Computed values

Task: estimate the r2SCAN+rVV10 result for one Ar atom in hydrogenated amorphous silicon carbide (SiC:H) with 42% H (modelled as Si40C44H60) (at one cell's lowest site, centred 2.85 Å from the nearest atom of the undisturbed glass, closest contact Ar to H 2.86 Å, at rest) (remark: the glass is a bond-switching model).
Answer: ω_harm of the guest (highest mode, fixed host) 60 cm⁻¹, ω_harm of the guest (2nd highest mode, fixed host) 50 cm⁻¹ and 3rd highest harmonic normal-mode frequency of the gas species with the glass network fixed 30 cm⁻¹